First-principles data

Crystal & Case & Method & Remark & Energy of the initial state relative to the neutral dangling bond alone and H2S in the gas [eV] & Energy of the final state relative to the neutral dangling bond alone and H2S in the gas [eV] \\
\hline
a Ga dangling bond (backed by three N) near the interface of SiO2 on the polar faces of GaN & 0.7 Å into the GaN from interface 1, the Ga face, (0001), of GaN against SiO2, total charge 0, reaction: Ga• + H2S → Ga-SH + H & DFT-r2SCAN & one path at one site in one model; the released atom ends up bonded, not free; not checked against measurements & 0.07 & 0.74 \\